Calculated properties

| compound | space group | theory | result |
|---|---|---|---|
| PdAg₂Au | I4/mmm, No. 139 | r2SCAN | unscreened plasma energy of free electrons 7.14 eV; least unscreened plasma energy over polarisations 7.02 eV; plasmonic quality −ε1/ε2 at 633 nm 0.65; sunlight absorbed by an opaque piece 32 %; daylight through a 10 nm film 37 %; width of hyperbolic range 0.00 eV |
| TiTa₂Mn₃ | P4/mmm, No. 123 | r2SCAN | unscreened plasma energy of free electrons 4.90 eV; least unscreened plasma energy over polarisations 4.70 eV; lowest plasmon 21.77 eV; sunlight absorbed by an opaque piece 44 %; daylight through a 10 nm film 12 %; width of hyperbolic range 0.00 eV |
| Y₂Ru₂Al | C2/c, No. 15 | r2SCAN | unscreened plasma energy of free electrons 2.77 eV; least unscreened plasma energy over polarisations 2.49 eV; lowest plasmon 13.62 eV; sunlight absorbed by an opaque piece 43 %; daylight through a 10 nm film 21 %; width of hyperbolic range 0.00 eV |
| La₃Ru₂Zn₉ | Immm, No. 71 | r2SCAN | unscreened plasma energy of free electrons 3.27 eV; least unscreened plasma energy over polarisations 2.96 eV; lowest plasmon 12.75 eV; plasmonic quality −ε1/ε2 at 633 nm 0.49; sunlight absorbed by an opaque piece 35 %; daylight through a 10 nm film 24 % |
| YScMn₂Si₂ | P4mm, No. 99 | r2SCAN | unscreened plasma energy of free electrons 1.50 eV; least unscreened plasma energy over polarisations 1.41 eV; lowest plasmon 16.11 eV; sunlight absorbed by an opaque piece 50 %; daylight through a 10 nm film 28 %; width of hyperbolic range 0.00 eV |
| SrGa2Ge2 | P-3m1 | r2SCAN | unscreened plasma energy of free electrons 2.52 eV; least unscreened plasma energy over polarisations 1.88 eV; lowest plasmon 13.60 eV; sunlight absorbed by an opaque piece 54 %; daylight through a 10 nm film 23 %; width of hyperbolic range 0.00 eV |
| SrAg₂Zn | Cmcm, No. 63 | r2SCAN | unscreened plasma energy of free electrons 4.50 eV; least unscreened plasma energy over polarisations 4.30 eV; lowest plasmon 4.31 eV; width of clear window above plasmon 0.00 eV; plasmonic quality −ε1/ε2 at 633 nm 1.2; sunlight absorbed by an opaque piece 24 % |
| Hf3CoNi2 | P4/mmm | r2SCAN | unscreened plasma energy of free electrons 4.84 eV; least unscreened plasma energy over polarisations 3.90 eV; lowest plasmon 14.61 eV; sunlight absorbed by an opaque piece 43 %; daylight through a 10 nm film 33 %; width of hyperbolic range 0.00 eV |
| La₂PdGa₃Ge₄ | P-4m2, No. 115 | r2SCAN | unscreened plasma energy of free electrons 4.82 eV; least unscreened plasma energy over polarisations 1.73 eV; lowest plasmon 14.06 eV; plasmonic quality −ε1/ε2 at 633 nm 0.10; sunlight absorbed by an opaque piece 36 %; daylight through a 10 nm film 18 % |
| PdCu₅Au₄ | P4/mmm, No. 123 | r2SCAN | unscreened plasma energy of free electrons 7.29 eV; least unscreened plasma energy over polarisations 7.16 eV; plasmonic quality −ε1/ε2 at 633 nm 1.1; sunlight absorbed by an opaque piece 25 %; daylight through a 10 nm film 37 %; width of hyperbolic range 0.00 eV |
| TiIr₂Pd | P4/mmm, No. 123 | r2SCAN | unscreened plasma energy of free electrons 5.45 eV; least unscreened plasma energy over polarisations 4.81 eV; lowest plasmon 11.90 eV; sunlight absorbed by an opaque piece 36 %; daylight through a 10 nm film 7 %; width of hyperbolic range 0.00 eV |
| Ca₂Pd₄GeAs₃ | P-4m2, No. 115 | r2SCAN | unscreened plasma energy of free electrons 4.42 eV; least unscreened plasma energy over polarisations 4.22 eV; lowest plasmon 14.46 eV; plasmonic quality −ε1/ε2 at 633 nm 0.92; sunlight absorbed by an opaque piece 38 %; daylight through a 10 nm film 49 % |